First-principles data

formula & system & theory & remark & core-level O 1s binding energy (from the vacuum level of the adsorbate-free surface, calibrated to one measured line) [eV] & core-level O 1s binding-energy shift (relative to the substrate's own line) [eV] \\
\hline
(101) surface of α-cristobalite SiO₂ with a single-silanol density of 4.9 nm⁻² & surface O atom (bonded to Si, and to Mo of the adsorbate; 0.1 Å above the adsorbate-free surface's top heavy atom) beside the adsorbed product of the step O-H* + MoOCl4 → O-MoOCl3* + HCl, 0.61 nm⁻² coverage & PBEsol ΔSCF on r²SCAN+rVV10 geometries & its lab check passed, but had no case like this; the product may have lower forms & 538.09 & 0.15 \\